DFT results

gaseous AsCl2(SH)⁺, doublet, cation of: dichloro(sulfanyl)arsine
functional: ωB97X-D3(BJ)
center-to-ligand d$_{min}$(As–Cl): 2.077 Å
longest center-to-ligand As–Cl distance: 2.087 Å
distance between As and S: 2.160 Å
angle between two As–Cl bonds: 109 deg
smallest ∠(Cl–As–S): 106 deg
maximum Cl-As-S angle: 111 deg